DFT results

At the HSE06 ΔSCF on r²SCAN geometries level, a Ga atom (neighbours O at 1.85, 1.86, 1.87 and 1.90 Å; nearest metal Zn at 3.07 Å) in amorphous In-Ga-Zn-O (In:Ga:Zn = 1:1:4) (quenched sample no. 2, free of defects) (remark: not checked against measurements; a learned potential made the glass) shows a core-level Ga 2p binding-energy shift (relative to its element's mean in the defect-free film) of -0.09 eV.
According to r²SCAN ΔSCF on r²SCAN+rVV10 geometries, a C atom (in C6H17N2OZr; bonded to 2 H, N and C; one of 2 alike) of the adsorbed product of the step O-Zr(NEtMe)3* + H2O → O-Zr(NEtMe)2(OH)* + HNEtMe (earlier: Zr(NEtMe)4 binds at O-H and loses NEtMe as HNEtMe) on (101) surface of α-cristobalite SiO2 with a single-silanol density of 4.9 nm⁻² (surface coverage 0.61 nm⁻²) (remark: its lab check passed, but had no case like this; the product may have lower forms) has a core-level C 1s binding energy (from the vacuum level of the adsorbate-free surface, calibrated to one measured line) of 290.64 eV.
According to scalar-relativistic r²SCAN, a free pair of neutral lithium and cesium atoms (lowest state found, E_int/V_nn, with V_nn the nuclear repulsion energy) (remark: not checked against measurements) has a screening function (0.1 Å apart) of 0.460, a screening function (0.125 Å apart) of 0.398, a screening function (0.15 Å apart) of 0.350, a screening function (0.2 Å apart) of 0.276, a screening function (0.25 Å apart) of 0.219 and a screening function (0.3 Å apart) of 0.174.
According to r2SCAN meta-GGA, Rh diffusion via vacancies in copper dialuminide (CuAl2) (space group I4/mcm) (substituting for Al, as a complex with a vacant Al site) (remark: not checked against measurements) has a solute-vacancy binding energy (positive if they attract) of 0.15 eV.